DFT results

With PBE+SOC, we obtain for rock-salt tin monotelluride (-2% (110) biaxial strain) an energy difference ΔE with respect to the unstrained lattice of 7.227 meV per atom and a half-trace of the in-plane stress tensor (compression negative) of -1.791 GPa. With LDA, we obtain for PtCu (space group P4mm) (-4.5% uniaxial strain along [100], other dimensions held) (remark: doubtful) an energy difference ΔE with respect to the unstrained lattice of 37.24 meV per atom. With GGA-PBEsol, we obtain for BaPbZr2O6 (space group Cm) (-1.5% (100) biaxial strain) an energy difference ΔE with respect to the unstrained lattice of 5.867 meV per atom and a half-trace of the in-plane stress tensor (compression negative) of -4.274 GPa. Calculations on chromium gallium carbide MAX phase (+1.5% uniaxial deformation along [1-100]) with MACE-MPA-0 (machine-learned potential) yield an energy difference ΔE with respect to the unstrained lattice of 1.947 meV per atom and a uniaxial stress σ (positive in tension) of 3.655 GPa. With PET-OMAD-S (machine-learned potential), we obtain for RhPtPb4 (space group I422) ([001], [110] shear strain component = +6.75%) an energy difference ΔE with respect to the unstrained lattice of 6.130 meV per atom and a shear component of the stress tensor of 1.344 GPa. With MACE-MPA-0+D3(BJ) (machine-learned potential), we obtain for vacancy-ordered double perovskite cesium hexaiodotellurate (+1% uniaxial deformation along [111]) an energy difference ΔE with respect to the unstrained lattice of 0.284 meV per atom and a uniaxial stress σ (positive in tension) of 0.196 GPa. Calculations on ordered Sc0.75Al0.25N (space group R-3m) ((10-10)-plane biaxial strain: +1.5%, cell clamped out of plane) with PET-MAD-S 1.6+D3(BJ) (machine-learned potential) yield an energy difference ΔE with respect to the unstrained lattice of 7.772 meV per atom and a half-trace of the in-plane stress tensor (compression negative) of 7.714 GPa. With PET-MAD-S 1.6 (machine-learned potential), we obtain for SnPbSi2Ge4 (space group Fmm2) (-4.5% biaxial strain in the (001) plane, other dimensions held) an energy difference ΔE with respect to the unstrained lattice of 49.26 meV per atom and a half-trace of the in-plane stress tensor (compression negative) of -7.497 GPa. With PET-OMAD-S (machine-learned potential), we obtain for CaMgZn4As4 (space group P2/m) (-3.6% biaxial strain in the (001) plane) an energy difference ΔE with respect to the unstrained lattice of 21.10 meV per atom and a half-trace of the in-plane stress tensor (compression negative) of -4.976 GPa. Calculations on ordered GaP0.5As0.5 (space group P-4m2) (-0.5% (100) biaxial strain) with r²SCAN yield an energy difference ΔE with respect to the unstrained lattice of 0.602 meV per atom and a half-trace of the in-plane stress tensor (compression negative) of -0.905 GPa. Calculations on Si3GeN4SeO (space group P1) ((100)-plane biaxial strain: +1.5%, cell clamped out of plane) with CHGNet 0.3.0+D3(BJ) (machine-learned potential) yield an energy difference ΔE with respect to the unstrained lattice of 3.988 meV per atom and a half-trace of the in-plane stress tensor (compression negative) of 3.357 GPa. With GGA-PBE, we obtain for Cd2In3GaO8 (space group R-3m) (+0.8% (0001) biaxial strain) an energy difference ΔE with respect to the unstrained lattice of 0.963 meV per atom and a half-trace of the in-plane stress tensor (compression negative) of 1.913 GPa.